Calculations on PtAuAl3 (space group P3m1) with r2SCAN+rVV10 yield a calculated density of 9.50 g/cm3, an energy relative to competing phases of 33 meV per atom, a cohesive energy of the solid of 4.94 eV/atom and a density of states at the Fermi level of 0.18 per eV per atom.
Calculations on Pt7In (space group Fm-3m) with DFT (r2SCAN) yield an average volume per atom of 15.7 Å³ per atom.